Simulation summary

| Compound | Space group | Theory | Fermi-level density of states [per eV per atom] |
|---|---|---|---|
| orthorhombic Ba$_2$Rh$_5$Ge$_4$ | Fmmm | r²SCAN | 0.52 |
| cubic Au$_2$AgIn | Fm$\bar{3}$m | r²SCAN | 0.26 |
| La8As3PSe4 | R-3m | r2SCAN+rVV10 | 0.41 |
| trigonal La$_2$Pd$_3$PtSn$_2$ | P3m1 | r²SCAN | 0.60 |
| Mg3ZrAg2 | P4/mmm | r²SCAN | 0.43 |
| BaCu4Se4 | I4/m | r²SCAN | 0.81 |
| tetragonal Ba$_4$Nb$_4$O$_{11}$ | P4/mmm | r²SCAN | 0.22 |
| orthorhombic Pt$_3$Cu$_5$ | Cmmm | r²SCAN | 0.45 |